Simulation summary

With PBEsol, we obtain for Co2Cu (space group I4/mcm, #140) (pressure: 12 GPa) a density of states within about 0.2 eV of the Fermi level of 1.081 states/eV per atom, a spin polarisation near the Fermi level of -69.64 % and a largest spin moment on one atom of 1.667 μB.